First-principles data

crystal, case, method, remark, result
adsorbate-free β-Si3N4(0001), "C atom (in CH3; bonded to 3 H, and to Si of the surface) of reacted Pt(MeCp)Me3 (split into C9H15Pt (on N and Si) and H (on N)), coverage 0.67 per nm²", HSE06 ΔSCF on r2SCAN+rVV10 geometries, "not checked against measurements; the surface is metastable, as it has a lower form; other products may be lower", core-level C 1s binding-energy shift (relative to C bonded to 3 H and Pt in gaseous Pt(MeCp)Me3) 0.75 eV
H-terminated Si(100)-(2×1) (one H per dimer atom), "band of the torsion of CH3 bonded to C (mixed with the skeletal bend at N bonded to two C and Hf; 2 modes per cell) at the reacting site after the step Si-H* + Hf(NEt2)4 → Si-Hf(NEt2)3* + HNEt2, 1.2 nm² cell", r2SCAN+rVV10, "the product may have lower forms; less sure, as it couples to atoms that were held", share of the named motion in the band 37 %
crystalline Si3Ge (P-4m2) with 7.5×10²⁰ cm⁻³ of Pb impurities at 2.08% Si-site occupancy, "ordered alloy, periodic array of neutral dopants, site beside 2 Si and 2 Ge, at the undoped r2SCAN lattice, site symmetry mm2, no spin-orbit coupling", TASK on r2SCAN geometries, "not checked against measurements; another form is close in energy, and other methods may prefer it", energy of the conduction valley at 0.33 of the way from Γ to Z relative to the band edge (undoped host) 0.254 eV; change on doping in the energy of the conduction valley at 0.33 of the way from Γ to Z relative to the band edge -0.018 eV
rutile GeO2, "As_Ge–Si_Ge pair, charge 0, spin 1/2, about C2v symmetry, nucleus: Ge with 6 O at 1.87 to 1.92 Å, 2.93 Å from the atom with the most spin", PBEsol on HSE06 geometries, this charge is never the stable one; the isotropic part lacks core polarization, isotropic ⁷³Ge hyperfine coupling a -33.6 MHz; axial ⁷³Ge hyperfine coupling b (A∥ = a + 2b) 0.06 MHz
wurtzite AlN, "Ga_Al–Ge_Al pair, charge 0, spin 1/2, about Cs symmetry, nucleus: Al with 4 N at 1.86 to 1.90 Å, 3.16 Å from the atom with the most spin, mean of 2 alike", PBEsol on HSE06 geometries, this charge is never the stable one, quadrupole coupling eQVzz/h of ²⁷Al 1.94 MHz; net spin on the atom (in its Voronoi cell) 0.010 electrons
"H2O* + I* → HI* + OH* over Al/Cu-terminated η2-CuAl(001), axes labelled so that b < c < a", -, r2SCAN+rVV10//rev-vdW-DF2, the same calculation in rev-vdW-DF2 missed its lab check; a lower minimum lies just before the saddle, activation barrier from the separately adsorbed reactants 1.18 eV
amorphous Ga-Zn oxide (Ga:Zn = 1:1), "Zn atom (neighbours O at 1.98, 1.98, 2.00, 2.15 and 2.25 Å; nearest metal Zn at 2.77 Å), defect-free, quenched sample 4", r2SCAN, not checked against measurements; a learned potential made the glass, initial-state Zn 1s binding-energy shift (relative to its element's mean in the defect-free film) -0.22 eV
clean Al(111) surface, "O atom (bonded to H and C, and to Al of the surface) of intact adsorbed iPrOH, coverage 0.91 per nm²", RPBE ΔSCF on r2SCAN+rVV10 geometries, "its lab check passed, but had no case like this", "core-level O 1s binding energy (from the Fermi level, calibrated to one measured line) 533.97 eV"
reaction HMe-amd* → Me-amd* + H* on Co(0001), "HMe-amd: N,N'-dimethylacetamidine, Me-amd: N,N'-dimethylacetamidinate", r2SCAN+rVV10//rev-vdW-DF2, not checked against measurements, reaction energy (each species adsorbed separately) -0.50 eV
amorphous 2:1:3 indium-gallium-zinc oxide, "Zn atom (bonded to 5 O; 3.63 Å from the defect) at an O vacancy holding one H (charge -1; as H on metal; the missing O was bonded to 1 In and 3 Zn; nearest metals Zn at 2.0 Å, Zn at 2.2 Å, In at 2.2 Å, Zn at 2.4 Å and Zn at 3.2 Å)", r2SCAN, "not checked against measurements; a learned potential made the glass; it may ionize in a larger cell; metals trap two of the electrons, and in HSE06 such forms are almost never as stable as charge +1; without the cell's charged background, about 0.2 eV higher per unit of positive charge; with the core hole its sign may differ", initial-state Zn 1s binding-energy shift (relative to its element's mean in the defect-free film) -0.42 eV; initial-state Zn 1s binding-energy shift (relative to the same atom without the defect) 0.09 eV
the gas-phase ligand exchange RhHF5 + BH3 → RhH2F4 + BH2F, -, CCSD(T)//ωB97X-D3(BJ), "not checked against measurements; a large T1 diagnostic; a species has a lower, rearranged form; a species is a high-lying quartet, not what would really form", reaction enthalpy at 298 K -248.4 kJ/mol
Sb/Zn(0001) (single adatom), -, r2SCAN+rVV10, -, distance to the nearest Zn atom (at the easiest hop's saddle) 2.62 Å; height above the clean surface's outermost atom (at the easiest hop's saddle) 2.18 Å; Bader charge (at the easiest hop's saddle) -0.24 e; magnitude of its Hirshfeld spin moment (at the easiest hop's saddle) 0.00 μB